First-principles data

Ta$_{4}$CoSi [P4/mcc]
functional: r²SCAN
volume per atom: 15.8 Å³ per atom

LiPbOCl [C2/m]
functional: HSE06
volume per atom: 20.7 Å³ per atom

K$_{2}$Lu$_{5}$Au$_{3}$O$_{10}$ [R$\bar{3}$m]
functional: r2SCAN+rVV10
volume per atom: 15.2 Å³ per atom

KLi$_{2}$LaAs$_{2}$ [P$\bar{3}$m1]
functional: r²SCAN
volume per atom: 24.8 Å³ per atom